Task: estimate the PBE+D3(BJ) result for tetragonal tungsten triselenide (P4/nmm).
Answer: density of states within about 0.2 eV of the Fermi level 0.334 states/eV per atom and energy relative to the P4/ncc structure 302.1 meV/atom

Task: estimate the DFT-PBE result for a two-dimensional crystal of germanium diselenide (remark: doubtful).
Answer: density of states within about 0.2 eV of the Fermi level 0.283 states/eV per atom

Task: estimate the DFT (LDA) result for TaWMo3As5 (P3m1).
Answer: density of states within about 0.2 eV of the Fermi level 0.450 states/eV per atom

Task: estimate the DFT-PBE result for orthorhombic ZrMoP2 (Imm2) (uniaxial strain ε = +0.5% along [001]).
Answer: density of states within about 0.2 eV of the Fermi level 0.288 states/eV per atom

Q: What does DFT-PBE give for nickel?
A: The density of states within about 0.2 eV of the Fermi level is 1.688 states/eV per atom, the mean Fermi velocity is 2.852 10⁵ m/s, the spin polarisation near the Fermi level is -79.81 %, the shear modulus (Hill average) is 97.59 GPa, the Young's modulus (Hill average) is 251.9 GPa and the elastic constant C11 is 282.7 GPa.
As measured, it has a shear modulus of 77 GPa (approximate), a Young's modulus of 200 GPa (annealed) and a C11 of 250 GPa (single crystal, 298 K, demagnetised).

Task: estimate the r2SCAN+rVV10 result for orthorhombic MoIrCoNi (Pmmm) (+4.5% [100]/[001] shear strain).
Answer: density of states within about 0.2 eV of the Fermi level 1.005 states/eV per atom and mean Fermi velocity 2.606 10⁵ m/s

Task: estimate the DFT (r2SCAN) result for tetragonal ordered Si0.5Sn0.5 (I-4m2) (2 GPa).
Answer: density of states within about 0.2 eV of the Fermi level 0.368 states/eV per atom and mean Fermi velocity 13.11 10⁵ m/s

Task: estimate the WC result for tetragonal InLiO (P4/mmm) (+4.5% biaxial (110) strain at constant perpendicular cell length).
Answer: density of states within about 0.2 eV of the Fermi level 0.178 states/eV per atom

Task: estimate the WC result for WC-type molybdenum phosphide ((0001) biaxial strain, ε = +2.4%).
Answer: density of states within about 0.2 eV of the Fermi level 0.454 states/eV per atom and mean Fermi velocity 5.535 10⁵ m/s

Task: estimate the rev-vdW-DF2 result for TiReS4 (P-6m2) (at 1.5 GPa).
Answer: density of states within about 0.2 eV of the Fermi level 0.720 states/eV per atom, spin polarisation near the Fermi level 18.40 % and largest spin moment on one atom 0.178 μB

Task: estimate the DFT (LDA) result for trigonal MoReS2Se2 (P3m1).
Answer: density of states within about 0.2 eV of the Fermi level 0.476 states/eV per atom

Q: What does DFT-PBE give for A15 Mo3Si (Pm-3n) (remark: doubtful)?
A: The density of states within about 0.2 eV of the Fermi level is 0.511 states/eV per atom.